Simulation summary

formula  space group  method  result
Mo1 Ta1 W2  Imm2  r²SCAN  ⟨q_Bader⟩(Ta) 0.73 e; ⟨q_Bader⟩(W) -0.33 e; ⟨q_Bader⟩(Mo) -0.07 e
Al2 Pd3 Zn3  P-62m  r²SCAN  ⟨q_Bader⟩(Pd) -1.38 e; ⟨q_Bader⟩(Zn) 0.25 e; ⟨q_Bader⟩(Al) 1.70 e
Sr2RhNbO6  R-3  r²SCAN  ⟨q_Bader⟩(Sr) 1.64 e; ⟨q_Bader⟩(Rh) 1.45 e; ⟨q_Bader⟩(Nb) 2.79 e; ⟨q_Bader⟩(O) -1.25 e
Cs4Au6S5  P31m  r²SCAN+rVV10  ⟨q_Bader⟩(Cs) 0.82 e; ⟨q_Bader⟩(Au) -0.02 e; ⟨q_Bader⟩(S) -0.63 e
Ba3 Bi4 Pd4  Immm  r²SCAN+rVV10  ⟨q_Bader⟩(Ba) 1.30 e; ⟨q_Bader⟩(Pd) -0.65 e; ⟨q_Bader⟩(Bi) -0.33 e
KBr·H2O  Pmma  r²SCAN+rVV10  ⟨q_Bader⟩(K) 0.86 e; ⟨q_Bader⟩(O) -1.25 e; ⟨q_Bader⟩(H) 0.59 e; ⟨q_Bader⟩(Br) -0.79 e
AgGa8Al2  P4/mmm  r²SCAN  ⟨q_Bader⟩(Ag) -0.25 e; ⟨q_Bader⟩(Ga) -0.14 e; ⟨q_Bader⟩(Al) 0.70 e
Gd3 P4 Pd7  C2/m  r²SCAN  ⟨q_Bader⟩(Gd) 1.67 e; ⟨q_Bader⟩(Pd) -0.32 e; ⟨q_Bader⟩(P) -0.69 e
Br10 K3 O1 Re2  I422  r²SCAN+rVV10  ⟨q_Bader⟩(K) 0.86 e; ⟨q_Bader⟩(Re) 1.75 e; ⟨q_Bader⟩(O) -0.89 e; ⟨q_Bader⟩(Br) -0.52 e
TaPd2Zn  P4/mmm  r²SCAN  ⟨q_Bader⟩(Ta) 1.03 e; ⟨q_Bader⟩(Pd) -0.72 e; ⟨q_Bader⟩(Zn) 0.40 e
Ag1 As1 O4 Sr1  Imma  r²SCAN  ⟨q_Bader⟩(Ag) 0.59 e; ⟨q_Bader⟩(Sr) 1.67 e; ⟨q_Bader⟩(As) 2.79 e; ⟨q_Bader⟩(O) -1.26 e
La3ZnAl3  C2/m  r²SCAN  ⟨q_Bader⟩(La) 1.18 e; ⟨q_Bader⟩(Zn) -1.06 e; ⟨q_Bader⟩(Al) -0.83 e